Simulation summary

Crystal, Symmetry, Case, Method, Remark, Result, measured
VSeTe, P3m1, -, PBE+D3(BJ), -, density 6.669 g/cm³; mean distance to the nearest neighbour 2.566 Å; lattice constant a 3.425 Å; lattice constant c 25.25 Å; mean distance from the V site to its 6 nearest neighbours 2.584 Å, -
A15 Ta₃Si, -, -, LAK, -, density of states within about 0.2 eV of the Fermi level 0.993 states/eV per atom, -
Pb₂CoHgO₄, P4/mmm, -, DFT-r2SCAN, -, net magnetic moment 0.25 μB per atom, -
GeSi₂N₄, Pm, (001) in-plane biaxial strain of -1%, HSE06@PBE, -, calculated smallest direct gap 5.029 eV, -
AlGaP₂, P4̄m2, "P4̄m2-type order, 67% pairs of dissimilar atoms", GFN1-xTB (tight binding), -, energy relative to the P-4m2 order with 22% unlike pairs -23.39 meV/atom, -
Sn₂SbVO₆, Pmm2, -, SCAN, doubtful: it includes the strain energy of another functional's geometry, formation energy -1.63 eV per atom, -
ZrSi₃C₂Ge₂, R3m, P = 10 GPa, DFT-PBEsol, doubtful, density of states within about 0.2 eV of the Fermi level 0.353 states/eV per atom, -
Bi₂RuFeO₆, R3, (0001) in-plane biaxial strain of +1%, DFT-PBEsol, -, lattice constant a 5.674 Å; lattice constant c 13.06 Å; density 9.177 g/cm³; mean distance to the nearest neighbour 2.078 Å; shortest distance from Fe to its first shell of neighbours 1.984 Å; longest distance from Fe to its first shell of neighbours 2.106 Å, -
In₄Te₂SeS, P3m1, (0001) in-plane biaxial strain of -3%, HSE06@PBE, -, calculated smallest direct gap 0.783 eV, -
nickel (Ni), -, -, DFT-r2SCAN, -, net magnetic moment 0.73 μB per atom, "saturation moment per atom = 0.61 μB (fcc, 0 K)"
Ba₂PbZrO₆, P4/mmm, -, DFT-PBEsol, -, formation energy -2.58 eV per atom, -
ZrTiSn₂S₈, -, "nanosheet, in-plane εxx = εyy = -1.5%", DFT-PBE, -, mean distance to the nearest neighbour 2.500 Å; height between the outermost atoms 3.022 Å; shortest distance from S to its first shell of neighbours 2.448 Å; longest distance from S to its first shell of neighbours 2.623 Å, -